MACE-MPA-0 (machine-learned potential) predicts that Ga5Al3N7Sb in P3m1 has an elastic constant C44 of 34.54 GPa, a Poisson's ratio (Hill average) of 0.296, a longitudinal speed of sound in a polycrystal of 5.721 km/s, a transverse speed of sound in a polycrystal of 3.079 km/s and an elastic Debye temperature of 436.0 K. PET-OMAD-S (machine-learned potential) gives rhombohedral Cd<sub>2</sub>Mg<sub>2</sub>SeTe<sub>3</sub> in #160 an elastic constant C44 of 10.66 GPa, a Poisson's ratio (Hill average) of 0.356, a longitudinal speed of sound in a polycrystal of 3.418 km/s, a transverse speed of sound in a polycrystal of 1.614 km/s and an elastic Debye temperature of 170.3 K. MACE-MPA-0 (machine-learned potential) predicts that hexagonal NaIBr<sub>2</sub> in #194 has an elastic constant C44 of 3.02 GPa and a Poisson's ratio (Hill average) of 0.326. PET-OMat-S (machine-learned potential) gives rhombohedral BaCaCuAl in #160 an elastic constant C44 of 4.83 GPa, a Poisson's ratio (Hill average) of 0.339, a longitudinal speed of sound in a polycrystal of 2.809 km/s, a transverse speed of sound in a polycrystal of 1.387 km/s and an elastic Debye temperature of 144.1 K. GFN1-xTB (tight binding) predicts that rhombohedral Si<sub>5</sub>GeSn<sub>4</sub> in #160 has an elastic constant C44 of 22.22 GPa, a Poisson's ratio (Hill average) of 0.339, a Vickers hardness (empirical estimate) of 3.603 GPa, a longitudinal speed of sound in a polycrystal of 4.764 km/s, a transverse speed of sound in a polycrystal of 2.350 km/s and an elastic Debye temperature of 263.7 K. EAM (force field) gives hexagonal AgCu<sub>2</sub>Pt in #187 an elastic constant C44 of 23.95 GPa, a Poisson's ratio (Hill average) of 0.353, a longitudinal speed of sound in a polycrystal of 3.461 km/s, a transverse speed of sound in a polycrystal of 1.649 km/s and an elastic Debye temperature of 229.7 K. PET-OMAD-S (machine-learned potential) gives YSc2InN in P4/mmm an elastic constant C44 of 65.11 GPa, a Poisson's ratio (Hill average) of 0.208, a longitudinal speed of sound in a polycrystal of 6.020 km/s, a transverse speed of sound in a polycrystal of 3.654 km/s and an elastic Debye temperature of 452.8 K. PET-OMAD-S (machine-learned potential) predicts that tetragonal Ba<sub>3</sub>Al<sub>2</sub>Zn in #123 has an elastic constant C44 of 21.94 GPa and a Poisson's ratio (Hill average) of 0.273. PET-OMat-S (machine-learned potential) predicts that tetragonal Y<sub>3</sub>NbRu<sub>4</sub> in #123 has an elastic constant C44 of 40.22 GPa, a Poisson's ratio (Hill average) of 0.314, a longitudinal speed of sound in a polycrystal of 4.919 km/s, a transverse speed of sound in a polycrystal of 2.563 km/s and an elastic Debye temperature of 321.4 K. PET-OMAD-S (machine-learned potential) predicts that tetragonal CsZnAs in #129 has an elastic constant C44 of 23.22 GPa, a Poisson's ratio (Hill average) of 0.192, a longitudinal speed of sound in a polycrystal of 3.079 km/s, a transverse speed of sound in a polycrystal of 1.901 km/s and an elastic Debye temperature of 207.2 K. MACE-MPA-0 (machine-learned potential) gives TiNb2Sn in P42/mmc (remark: doubtful: the cell is unstable against strain in DFT) an elastic constant C44 of 59.83 GPa, a Poisson's ratio (Hill average) of 0.293, a longitudinal speed of sound in a polycrystal of 5.379 km/s, a transverse speed of sound in a polycrystal of 2.911 km/s and an elastic Debye temperature of 364.4 K. PET-MAD-S 1.6 (machine-learned potential) gives rhombohedral YZn<sub>2</sub>Al in #166 an elastic constant C44 of 44.76 GPa, a Poisson's ratio (Hill average) of 0.234, a longitudinal speed of sound in a polycrystal of 5.164 km/s, a transverse speed of sound in a polycrystal of 3.044 km/s and an elastic Debye temperature of 374.0 K. PET-OMAD-S (machine-learned potential) predicts that hexagonal RbLuO<sub>2</sub> in #194 has an elastic constant C44 of 57.72 GPa, a Poisson's ratio (Hill average) of 0.273, a longitudinal speed of sound in a polycrystal of 4.727 km/s, a transverse speed of sound in a polycrystal of 2.643 km/s and an elastic Debye temperature of 348.2 K. PET-OMat-S (machine-learned potential) gives tetragonal ScAu<sub>2</sub>Sn in #123 an elastic constant C44 of 32.73 GPa, a Poisson's ratio (Hill average) of 0.370, a longitudinal speed of sound in a polycrystal of 3.313 km/s, a transverse speed of sound in a polycrystal of 1.507 km/s and an elastic Debye temperature of 185.8 K. PET-MAD-S 1.6 (machine-learned potential) predicts that tetragonal HfPt<sub>2</sub>Zn in #123 has an elastic constant C44 of 61.77 GPa, a Poisson's ratio (Hill average) of 0.358, a longitudinal speed of sound in a polycrystal of 3.962 km/s, a transverse speed of sound in a polycrystal of 1.862 km/s and an elastic Debye temperature of 247.5 K. PET-OMat-S (machine-learned potential) predicts that tetragonal Ca<sub>2</sub>AgZn in #123 has an elastic constant C44 of 22.48 GPa, a Poisson's ratio (Hill average) of 0.266, a longitudinal speed of sound in a polycrystal of 3.731 km/s, a transverse speed of sound in a polycrystal of 2.108 km/s and an elastic Debye temperature of 237.2 K. PET-MAD-S 1.6 (machine-learned potential) predicts that SnCd3S2Se2 in R3m has an elastic constant C44 of 31.06 GPa, a Poisson's ratio (Hill average) of 0.310, a longitudinal speed of sound in a polycrystal of 4.092 km/s, a transverse speed of sound in a polycrystal of 2.149 km/s and an elastic Debye temperature of 253.3 K. MACE-MPA-0+D3(BJ) (machine-learned potential) gives rhombohedral In<sub>2</sub>Ga<sub>5</sub>P<sub>7</sub> in #160 an elastic constant C44 of 31.47 GPa, a Poisson's ratio (Hill average) of 0.297, a Vickers hardness (empirical estimate) of 5.537 GPa, a longitudinal speed of sound in a polycrystal of 5.419 km/s, a transverse speed of sound in a polycrystal of 2.914 km/s and an elastic Debye temperature of 346.5 K. PET-OMAD-S (machine-learned potential) gives tetragonal GeSi<sub>4</sub>C<sub>4</sub>Sn in #82 an elastic constant C44 of 148.0 GPa, a Poisson's ratio (Hill average) of 0.204, a Vickers hardness (empirical estimate) of 17.61 GPa, a longitudinal speed of sound in a polycrystal of 8.379 km/s, a transverse speed of sound in a polycrystal of 5.106 km/s and an elastic Debye temperature of 713.1 K. SevenNet-0 (machine-learned potential) gives hexagonal CoNi<sub>5</sub> in #189 an elastic constant C44 of 69.13 GPa, a Poisson's ratio (Hill average) of 0.333, a longitudinal speed of sound in a polycrystal of 6.089 km/s, a transverse speed of sound in a polycrystal of 3.049 km/s and an elastic Debye temperature of 459.3 K. PET-MAD-S 1.6 (machine-learned potential) gives trigonal Sn<sub>2</sub>Cd<sub>4</sub>SeTe<sub>5</sub> in #156 an elastic constant C44 of 23.21 GPa, a Poisson's ratio (Hill average) of 0.307, a longitudinal speed of sound in a polycrystal of 3.344 km/s, a transverse speed of sound in a polycrystal of 1.764 km/s and an elastic Debye temperature of 191.8 K. PET-MAD-S 1.6 (machine-learned potential) predicts that rhombohedral In<sub>7</sub>As<sub>2</sub>Sb<sub>5</sub> in #160 has an elastic constant C44 of 19.50 GPa, a Poisson's ratio (Hill average) of 0.294, a Vickers hardness (empirical estimate) of 3.347 GPa, a longitudinal speed of sound in a polycrystal of 3.679 km/s, a transverse speed of sound in a polycrystal of 1.987 km/s and an elastic Debye temperature of 205.8 K. PET-OMat-S (machine-learned potential) gives AuInGa2 in P4/mmm an elastic constant C44 of 4.81 GPa, a Poisson's ratio (Hill average) of 0.444, a longitudinal speed of sound in a polycrystal of 2.371 km/s, a transverse speed of sound in a polycrystal of 0.753 km/s and an elastic Debye temperature of 92.99 K. PET-OMat-S (machine-learned potential) gives rhombohedral SrNiCu<sub>2</sub> in #160 an elastic constant C44 of 12.97 GPa, a Poisson's ratio (Hill average) of 0.308, a longitudinal speed of sound in a polycrystal of 4.032 km/s, a transverse speed of sound in a polycrystal of 2.125 km/s and an elastic Debye temperature of 263.0 K.